At the r²SCAN+rVV10 level, the band of the antisymmetric C-H stretch of CH3 bonded to N (the higher in wavenumber of 2 such; 2 modes per cell) at the reacting site after the step O-H* + Hf(NEtMe)4 → O-Hf(NEtMe)3* + HNEtMe on Si(100)-(2×1), with one OH and one H on each dimer, and every OH on the same side of the row (1.2 nm² cell) (remark: the product may have lower forms) shows a harmonic wavenumber (intensity-weighted mean) of 3053 cm-1, an anharmonic wavenumber (Morse estimate) of 2917 cm-1 and a harmonic wavenumber with D in place of H of 2261 cm-1.
At the RPBE at r²SCAN's lattice level, interstitial hydrogen in beta-silicon nitride (charge +1, C3 symmetry, local vibrational mode: the highest of 3, mainly a stretch of N-H) (remark: rough, as the stretch pulls hard on its neighbours) shows a harmonic wavenumber of 2334 cm-1.
According to HSE06 at r²SCAN's lattice, interstitial C in α-quartz SiO2 (space group P3221) (charge 0, C1 symmetry, local vibrational mode: the highest of 2, mainly a stretch of O-C) (remark: its lab check passed, but had no case like this) has a harmonic wavenumber of 1727 cm-1.
According to PBEsol at r²SCAN's lattice, interstitial F next to interstitial O in 4H-SiC (space group P63mc) (4H polytype, charge +1, Cs symmetry, local vibrational mode: the only one, mainly a stretch of C-O) has a harmonic wavenumber of 1155 cm-1.
At the r²SCAN+rVV10 level, the band of the scissor of NH2 bonded to Ga (mixed with the antisymmetric deformation of NH3 bonded to Ga; the 2nd highest in wavenumber of 4 such; 3 modes per cell) on NH2/NH3-terminated GaN(0001) (3:1 ratio, all surface Ga atoms capped) (in-plane cell area of 1.0 nm²) (remark: the slab has an unscreened polarization field) shows a harmonic wavenumber (intensity-weighted mean) of 1605 cm-1 and a harmonic wavenumber with D in place of H of 1168 cm-1.
According to HSE06 at r²SCAN's lattice, C on O's site next to Sr on Hf's site in monoclinic HfO2 (space group P21/c) (charge +4, at a 3-fold site of O, C1 symmetry, local vibrational mode: the 3rd highest of 4, mostly of atoms other than the defect's C) (remark: its lab check passed, but had no case like this) has a harmonic wavenumber of 1122 cm-1.
At the rev-vdW-DF2 level, the band of the O-H stretch of hydrogen-bonded OH bonded to two Al (2 modes per cell) at the reacting site before the step O-H* + HfCl4 → O-HfCl3* + HCl on hydroxylated α-Al2O3(0001) with a bridging OH density of 15.3 nm⁻² (in-plane cell area of 1.4 nm²) (remark: such values missed their lab check in r2SCAN+rVV10) shows a harmonic wavenumber (intensity-weighted mean) of 3428 cm-1.